Calculated properties

With HSE06, we obtain for K2MnCl6 (space group Fm-3m) a formation energy from the elements of -1.5 eV per atom.
Calculations on GeTiO4 (space group Pmmm) with LAK (remark: doubtful: it includes the strain energy of another functional's geometry) yield a formation energy from the elements of -2.6 eV per atom.
With LDA, we obtain for MgZn3Se2Te2 (space group Cm) (remark: doubtful: it includes the strain energy of another functional's geometry) a formation energy from the elements of -0.6 eV per atom.
With r²SCAN+rVV10, we obtain for a 2D form of PtPd2Te3Se3 (space group R3) (1-layer-thick film) a formation energy from the elements of -0.2 eV per atom.
With r2SCAN, we obtain for CaPd2Sn (space group Pmmn) a formation energy from the elements of -0.8 eV per atom.
Calculations on NaCaCoH6 (space group F-43m) with SevenNet-0 (machine-learned potential) yield a formation energy from the elements of -0.3 eV per atom.
Calculations on Pd6Sb2P (space group P-62m) with r²SCAN+SOC (remark: doubtful: it includes the strain energy of another functional's geometry) yield a formation energy from the elements of -0.4 eV per atom.
With r2SCAN, we obtain for BeSnSb2 (space group I-42d) a formation energy from the elements of 0.0 eV per atom.
Calculations on SrO3 (space group Aea2) with MS1 yield a formation energy from the elements of -1.6 eV per atom.
Calculations on RbLiZnO2 (space group I-4m2) with HSE06 yield a formation energy from the elements of -1.5 eV per atom.
Calculations on RbK2OCl (space group P4/mbm) with MACE-MPA-0+D3(BJ) (machine-learned potential) yield a formation energy from the elements of -1.6 eV per atom.
Calculations on Y4Co4Ga (space group C2/m) with MACE-MPA-0 (machine-learned potential) yield a formation energy from the elements of -0.3 eV per atom.
Calculations on Sc3Ir2Cu (space group Cmmm) with PBEsol yield a formation energy from the elements of -0.8 eV per atom.
With PBEsol, we obtain for Hf3ZrN4 (space group P63/mmc) a formation energy from the elements of -2.0 eV per atom.
Calculations on In2Ga2STe3 (space group R3m) with PBEsol yield a formation energy from the elements of -0.3 eV per atom.
Calculations on Mo3FeS4 (space group P-1) with r2SCAN yield a formation energy from the elements of -0.7 eV per atom.
With HSE06, we obtain for V3B4 (space group Immm) (remark: doubtful: it includes the strain energy of another functional's geometry) a formation energy from the elements of -0.9 eV per atom. As measured, it has a formation enthalpy of -486.6 kJ/mol (298 K).
Calculations on CdHgS2 (space group P-4m2) with PBEsol yield a formation energy from the elements of -0.4 eV per atom.
With PBEsol, we obtain for BaOsFeO6 (space group P312) (remark: doubtful) a formation energy from the elements of -1.7 eV per atom.
Calculations on Sc3Mn2PdGe3 (space group Amm2) with r2SCAN (remark: not the ground state; doubtful) yield a formation energy from the elements of -0.8 eV per atom.
With MS-B86bl, we obtain for Ti2Ru3Ga (space group P-3m1) (remark: doubtful: it includes the strain energy of another functional's geometry) a formation energy from the elements of -0.7 eV per atom.
With optPBE-vdW, we obtain for YNi2Al2 (space group I4/mmm) (remark: doubtful: it includes the strain energy of another functional's geometry) a formation energy from the elements of -0.6 eV per atom.
With r2SCAN, we obtain for Cs2MnBr6 (space group Fm-3m) a formation energy from the elements of -1.6 eV per atom.
With r2SCAN, we obtain for Ti2Pt2InBi (space group I-42d) a formation energy from the elements of -0.7 eV per atom.